Calculated properties

At the r2SCAN+rVV10 level, Li-Si co-doped wurtzite AlN with 12.5% Li and 25% Si on the cation sites (zero stress, one Al30Si12Li6N48 SQS supercell, coherent switching path through the planar layered-hexagonal structure) (remark: this method missed its lab check; real films switch at far lower fields) shows an intrinsic coercive field from the maximum slope of the switching path, forward of 30.7 MV/cm and an intrinsic coercive field from max. dE/dP along the path, backward switching of 30.6 MV/cm.
According to r²SCAN, wurtzite AlN with In on 4.17% of the cation sites and Y on 4.17% of the cation sites (stress-free, one quasi-random Al44In2Y2N48 cell, uniform polarization reversal through the layered hexagonal structure) (remark: the same calculation in r2SCAN+rVV10 missed its lab check; real films switch at far lower fields) has an intrinsic coercive field from the maximum slope of the switching path, forward of 32.0 MV/cm and an intrinsic coercive field from max. dE/dP along the path, backward switching of 31.0 MV/cm.
According to PBEsol, polar o-HfO2 with 6.25% of the cations replaced by Lu and 1.56% of the O sites left vacant as compensation ((001)-oriented film at -2% epitaxial strain, biaxial, one Hf30Lu2O63 special quasirandom structure, uniform switching through the Pbcm phase, oxygen ions passing through the cation planes) (remark: the same calculation in r2SCAN+rVV10 missed its lab check; real films switch at far lower fields) has an intrinsic coercive field from the maximum slope of the switching path, forward of 20.9 MV/cm and an intrinsic coercive field from max. dE/dP along the path, backward switching of 21.1 MV/cm.
At the r2SCAN+rVV10 level, Zn0.67Mg0.33O (wurtzite), Sn content 4.17% of cation sites, compensating cation vacancies 4.17% of cation sites (zero stress, one Zn28Mg16Sn2O48 SQS supercell, coherent switching path through the planar layered-hexagonal structure) (remark: this method missed its lab check; real films switch at far lower fields) shows an intrinsic coercive field from the maximum slope of the switching path, forward of 4.1 MV/cm and an intrinsic coercive field from max. dE/dP along the path, backward switching of 5.6 MV/cm.
At the r²SCAN level, Ti-doped polar orthorhombic Hf0.25Zr0.75O2 (Pca2₁) with Ti on 6.25% of cation sites (stress-free, single Zr23Hf7Ti2O64 special quasirandom structure, collective polarization reversal through the Pbcm intermediate with oxygen crossing the cation planes) (remark: the same calculation in r2SCAN+rVV10 missed its lab check; real films switch at far lower fields) shows an intrinsic coercive field from the maximum slope of the switching path, forward of 14.2 MV/cm and an intrinsic coercive field from max. dE/dP along the path, backward switching of 14.2 MV/cm.
At the LDA level, Zn0.67Mg0.33O (wurtzite), Sc content 8.33% of cation sites, compensating cation vacancies 4.17% of cation sites (zero stress, one Zn26Mg16Sc4O48 SQS supercell, coherent switching path through the planar layered-hexagonal structure) (remark: the same calculation in r2SCAN+rVV10 missed its lab check; real films switch at far lower fields) shows an intrinsic coercive field from the maximum slope of the switching path, forward of 3.4 MV/cm and an intrinsic coercive field from max. dE/dP along the path, backward switching of 4.1 MV/cm.
At the PBEsol level, the polar Pca2₁ phase of Hf0.5Zr0.5O2 with 6.25 cat.% Ba and 6.25 cat.% W (stress-free, single Hf14Zr14Ba2W2O64 special quasirandom structure, collective polarization reversal through the Pbcm intermediate with oxygen crossing the cation planes) (remark: the same calculation in r2SCAN+rVV10 missed its lab check; real films switch at far lower fields) shows an intrinsic coercive field from the maximum slope of the switching path, forward of 14.8 MV/cm and an intrinsic coercive field from max. dE/dP along the path, backward switching of 12.5 MV/cm.
At the r2SCAN+rVV10 level, wurtzite AlN with Be on 16.7% of the cation sites and Ge on 16.7% of the cation sites (stress-free, one quasi-random Al32Be8Ge8N48 cell, uniform polarization reversal through the layered hexagonal structure) (remark: this method missed its lab check; real films switch at far lower fields) shows an intrinsic coercive field from the maximum slope of the switching path, forward of 34.8 MV/cm and an intrinsic coercive field from max. dE/dP along the path, backward switching of 34.8 MV/cm.
According to PBEsol, polar orthorhombic (Pca21) ZrO2 with Ge on 3.12% of the cation sites and Ti on 3.12% of the cation sites (stress-free, one quasi-random Zr30GeTiO64 cell, uniform polarization reversal with the polar and spacer layers swapping roles) (remark: the same calculation in r2SCAN+rVV10 missed its lab check; real films switch at far lower fields) has an intrinsic coercive field from the maximum slope of the switching path, forward of 7.5 MV/cm and an intrinsic coercive field from max. dE/dP along the path, backward switching of 7.7 MV/cm.
At the r2SCAN+rVV10 level, polar o-HfO2 with 6.25% of the cations replaced by La and 1.56% of the O sites left vacant as compensation ((001)-oriented film at -3% epitaxial strain, biaxial, one Hf30La2O63 special quasirandom structure, uniform switching through the Pbcm phase, oxygen ions passing through the cation planes) (remark: this method missed its lab check; real films switch at far lower fields) shows an intrinsic coercive field from the maximum slope of the switching path, forward of 30.1 MV/cm and an intrinsic coercive field from max. dE/dP along the path, backward switching of 31.4 MV/cm.
According to PBEsol, Sn-doped polar orthorhombic HfO2 (Pca2₁) with Sn on 6.25% of cation sites ((111) epitaxial film, biaxial strain of +2%, alloy modelled by one Hf30Sn2O64 SQS, spatially uniform switching where the spacer layers turn polar and the polar layers turn into spacers) (remark: the same calculation in r2SCAN+rVV10 missed its lab check; real films switch at far lower fields) has an intrinsic coercive field from the maximum slope of the switching path, forward of 11.6 MV/cm and an intrinsic coercive field from max. dE/dP along the path, backward switching of 11.5 MV/cm.
According to r2SCAN+rVV10, wz-AlN with a cation-site Y concentration of 33.3% (uniform switching path through layered-hexagonal, (0001) film, ε_biax = +2%, one quasirandom Al32Y16N48 cell) (remark: this method missed its lab check; real films switch at far lower fields) has an intrinsic coercive field from the maximum slope of the switching path, forward of 23.1 MV/cm and an intrinsic coercive field from max. dE/dP along the path, backward switching of 23.5 MV/cm.
At the r2SCAN+rVV10 level, Al0.75Sc0.25N (wurtzite), Si content 6.25% of cation sites, compensating cation vacancies 2.08% of cation sites (uniform switching path through layered-hexagonal, (0001) film, ε_biax = -1%, one quasirandom Al32Sc12Si3N48 cell) (remark: this method missed its lab check; real films switch at far lower fields) shows an intrinsic coercive field from the maximum slope of the switching path, forward of 30.5 MV/cm and an intrinsic coercive field from max. dE/dP along the path, backward switching of 32.0 MV/cm.
According to LDA, Zn-Hf co-doped wurtzite AlN with 8.33% Zn and 8.33% Hf on the cation sites (uniform switching path through layered-hexagonal, (0001) film, ε_biax = 0%, one quasirandom Al40Zn4Hf4N48 cell) (remark: the same calculation in r2SCAN+rVV10 missed its lab check; real films switch at far lower fields) has an intrinsic coercive field from the maximum slope of the switching path, forward of 29.4 MV/cm and an intrinsic coercive field from max. dE/dP along the path, backward switching of 29.5 MV/cm.
At the PBEsol level, anion-doped polar o-Hf0.5Zr0.5O2 with 3.12% of the anion sites occupied by N and 1.56% of the O sites vacant as charge compensation ((111) epitaxial film, biaxial strain of +2%, alloy modelled by one Hf16Zr16O61N2 SQS, spatially uniform switching where the spacer layers turn polar and the polar layers turn into spacers) (remark: the same calculation in r2SCAN+rVV10 missed its lab check; real films switch at far lower fields) shows an intrinsic coercive field from the maximum slope of the switching path, forward of 8.6 MV/cm and an intrinsic coercive field from max. dE/dP along the path, backward switching of 5.0 MV/cm.
At the r2SCAN+rVV10 level, polar orthorhombic (Pca21) Hf0.5Zr0.5O2 with Be on 3.12% of the cation sites and compensating vacancies on 1.56% of the O sites ((111) film at -2% biaxial strain, one quasi-random Zr16Hf15BeO63 cell, uniform polarization reversal with the polar and spacer layers swapping roles) (remark: this method missed its lab check; real films switch at far lower fields) shows an intrinsic coercive field from the maximum slope of the switching path, forward of 10.0 MV/cm and an intrinsic coercive field from max. dE/dP along the path, backward switching of 6.8 MV/cm.
According to PBEsol, ZrO2 in the polar orthorhombic Pca2_1 structure with N substituted on 1.56% and F on 1.56% of the anion sites (tetragonal-phase-mediated homogeneous ferroelectric switching, Zr32O62NF supercell, zero external stress) (remark: the same calculation in r2SCAN+rVV10 missed its lab check; real films switch at far lower fields) has an intrinsic coercive field from the maximum slope of the switching path, forward of 10.9 MV/cm and an intrinsic coercive field from max. dE/dP along the path, backward switching of 10.3 MV/cm.
At the PBEsol level, wurtzite Al0.75Sc0.25N doped with O (6.25% of anion sites), charge-compensated by cation vacancies (2.08% of cation sites) (uniform switching path through layered-hexagonal, (0001) film, ε_biax = -3%, one quasirandom Al35Sc12N45O3 cell) (remark: the same calculation in r2SCAN+rVV10 missed its lab check; real films switch at far lower fields) shows an intrinsic coercive field from the maximum slope of the switching path, forward of 37.1 MV/cm and an intrinsic coercive field from max. dE/dP along the path, backward switching of 37.1 MV/cm.
According to r²SCAN, Be-Si co-doped wurtzite AlN with 8.33% Be and 8.33% Si on the cation sites (zero stress, one Al40Be4Si4N48 SQS supercell, coherent switching path through the planar layered-hexagonal structure) (remark: the same calculation in r2SCAN+rVV10 missed its lab check; real films switch at far lower fields) has an intrinsic coercive field from the maximum slope of the switching path, forward of 31.2 MV/cm and an intrinsic coercive field from max. dE/dP along the path, backward switching of 31.9 MV/cm.
According to r2SCAN+rVV10, polar o-Hf0.75Zr0.25O2 with 6.25% of the cations replaced by Sr and 3.12% of the O sites left vacant as compensation (stress-free, single Hf23Zr7Sr2O62 special quasirandom structure, collective polarization reversal through the Pbcm intermediate with oxygen crossing the cation planes) (remark: this method missed its lab check; real films switch at far lower fields) has an intrinsic coercive field from the maximum slope of the switching path, forward of 17.8 MV/cm and an intrinsic coercive field from max. dE/dP along the path, backward switching of 17.7 MV/cm.
At the LDA level, Mg-Zr co-doped wurtzite GaN with 16.7% Mg and 16.7% Zr on the cation sites (uniform switching path through layered-hexagonal, (0001) film, ε_biax = 0%, one quasirandom Ga32Mg8Zr8N48 cell) (remark: the same calculation in r2SCAN+rVV10 missed its lab check; real films switch at far lower fields) shows an intrinsic coercive field from the maximum slope of the switching path, forward of 26.9 MV/cm and an intrinsic coercive field from max. dE/dP along the path, backward switching of 27.0 MV/cm.
At the r2SCAN+rVV10 level, polar o-HfO2 with 6.25% of the cations replaced by Y and 1.56% of the O sites left vacant as compensation ((111) film with εxx = εyy = -2% in the film plane, one Hf30Y2O63 SQS supercell, all polar units switched together via the tetragonal phase) (remark: this method missed its lab check; real films switch at far lower fields) shows an intrinsic coercive field from the maximum slope of the switching path, forward of 12.6 MV/cm and an intrinsic coercive field from max. dE/dP along the path, backward switching of 10.5 MV/cm.
At the LDA level, the polar Pca2₁ phase of ZrO2 with 3.12 cat.% Ga and 3.12 cat.% V (stress-free, one Zr30GaVO64 SQS, homogeneous ferroelectric reversal along the tetragonal-mediated path) (remark: the same calculation in r2SCAN+rVV10 missed its lab check; real films switch at far lower fields) shows an intrinsic coercive field from the maximum slope of the switching path, forward of 10.6 MV/cm and an intrinsic coercive field from max. dE/dP along the path, backward switching of 9.7 MV/cm.
At the r²SCAN level, wurtzite ZnS with Ca on 8.33% of the cation sites (stress-free, one quasi-random Zn44Ca4S48 cell, uniform polarization reversal through the layered hexagonal structure) (remark: the same calculation in r2SCAN+rVV10 missed its lab check; real films switch at far lower fields) shows an intrinsic coercive field from the maximum slope of the switching path, forward of 27.9 MV/cm and an intrinsic coercive field from max. dE/dP along the path, backward switching of 28.0 MV/cm.